Calculated properties

With DD-PBE0 on HSE06 geometries, we obtain for interstitial Ge in diamond cubic Si (Fd-3m) (charge +1, spin 1/2, about C3v symmetry, nucleus: Si with 4 Si at 2.36 Å, 6.75 Å from the atom with the most spin) (remark: this charge is never the stable one; probably depends on the cell's size) a net spin on the atom (in its Voronoi cell) of 0.005 electrons.
Calculations on the H–Mg complex (H_{i}–Mg_{Si}) in 4H-silicon carbide (4H polytype, charge +1, spin 1, on the quasi-cubic site of Si, about Cs symmetry, nucleus: Si with 4 C at 1.85 to 1.90 Å, 3.74 Å from the atom with the most spin) with PBEsol on HSE06 geometries yield a net spin on the atom (in its Voronoi cell) of 0.004 electrons.
With PBEsol on HSE06 geometries, we obtain for the P–Ge complex (PSi–GeSi) in alpha-quartz silica (P3_221) (charge 0, spin 1/2, about C1 symmetry, nucleus: Si with 4 O at 1.60 to 1.62 Å, 3.15 Å from the atom with the most spin) (remark: this charge is never the stable one) a net spin on the atom (in its Voronoi cell) of 0.006 electrons.
With PBEsol on HSE06 geometries, we obtain for the vacancy–C complex (VO–CO) in monoclinic hafnium oxide (P2_1/c) (charge +1, spin 1/2, on the O site with 4 Hf at a mean 2.20 Å and the O site with 3 Hf at a mean 2.08 Å, about C1 symmetry, nucleus: Hf with 5 O at 2.04 to 2.17 Å and 1 C at 2.16 Å, 2.16 Å from the atom with the most spin) (remark: this charge is never the stable one) a net spin on the atom (in its Voronoi cell) of 0.025 electrons.
With r2SCAN on HSE06 geometries, we obtain for an O-vacancy complex (VC–OC) in carbon (Fd-3m) (charge 0, spin 1, about C3v symmetry, nucleus: C with 4 C at 1.50 to 1.56 Å, 1.5 Å from the atom with the most spin, mean of 6 alike) a net spin on the atom (in its Voronoi cell) of 0.002 electrons.
Calculations on a Fe-for-Si substitution (FeSi) in beta-silicon nitride (charge +1, spin 5/2, about Cs symmetry, nucleus: Si with 4 N at 1.71 to 1.76 Å, 3.23 Å from the atom with the most spin) with r2SCAN on HSE06 geometries (remark: a state with opposed spins is lower; not HSE06's ground state) yield a net spin on the atom (in its Voronoi cell) of 0.007 electrons.
Calculations on a F interstitial defect (F_{i}) in zincblende Si0.5Ge0.5 (an ordered alloy, charge 0, spin 1/2, about Cs symmetry, nucleus: Ge with 4 Si at 2.38 to 2.41 Å, 3.27 Å from the atom with the most spin, mean of 2 alike) with PBEsol on HSE06 geometries (remark: this charge is never the stable one) yield a net spin on the atom (in its Voronoi cell) of 0.015 electrons.
With r2SCAN on HSE06 geometries, we obtain for a substitutional N atom (NGe) in germanium (at the measured lattice, charge 0, spin 1/2, about C3v symmetry, nucleus: Ge with 4 Ge at 2.45 to 2.48 Å, 4.21 Å from the atom with the most spin, mean of 6 alike) (remark: probably depends on the cell's size; sensitive to the k-mesh) a net spin on the atom (in its Voronoi cell) of 0.015 electrons.
With HSE06 hybrid DFT, we obtain for the H–vacancy complex (H_{i}–V_{Zn}) in IGZO (P2/m) (Ga and Zn ordered in rows, charge 0, spin 1/2, about C1 symmetry, nucleus: Ga with 4 O at 1.82 to 1.88 Å, 2.69 Å from the atom with the most spin) (remark: this charge is never the stable one) a net spin on the atom (in its Voronoi cell) of -0.003 electrons, a net s spin on the atom (in its PAW sphere) of -0.002 electrons, a net p spin on the atom (in its PAW sphere) of -0.004 electrons and a net d spin on the atom (in its PAW sphere) of 0.001 electrons.
Calculations on a vacancy of Ga next to a vacancy of P in zinc-blende GaP (F-43m) (charge +1, spin 1/2, about Cs symmetry, nucleus: P with 4 Ga at 2.36 to 2.38 Å, 3.84 Å from the atom with the most spin) with DD-PBE0 on HSE06 geometries yield a net spin on the atom (in its Voronoi cell) of 0.041 electrons.
With PBEsol on HSE06 geometries, we obtain for a Fe-for-Si substitution (FeSi) in sinoite (disilicon dinitride oxide) (charge +1, spin 3/2, about C1 symmetry, nucleus: Si with 1 O at 1.61 Å and 3 N at 1.71 to 1.76 Å, 2.99 Å from the atom with the most spin) (remark: the ground state is unsure) a net spin on the atom (in its Voronoi cell) of 0.014 electrons.